crystal & space group & system & measured & theory & remark & electron effective mass [m_e] \\
\hline
MgZnS2 & Pmc21 & -2.4% uniaxial strain along [010] & - & TASK & - & 0.30 \\
CsRb2ReO4 & I-42m & - & - & TASK & doubtful & 1.71 \\
CrSrO$_4$ & Pnma & - & - & GGA-PBEsol & doubtful & 3.58 \\
cubic perovskite SrSiO$_3$ & - & - & - & MS2 & - & 0.31 \\
C$_6$H$_4$S$_4$ & P-1 & at p = 0.5 GPa & - & r2SCAN+rVV10 & doubtful & 2.58 \\
cubic CdS & F-43m & under uniaxial strain of +3% in the [110] direction & unstrained CdS (wurtzite, P63mc): electron mass = 0.21 m_e (300 K) & LDA & - & 0.10 \\
ZrPtSSe3 & Pm & - & - & r2SCAN+D3(BJ) & doubtful & 0.47 \\
HfS$_3$ & P2$_1$/m & under uniaxial strain of -3% in the [100] direction & - & GLLB-SC & - & 0.64 \\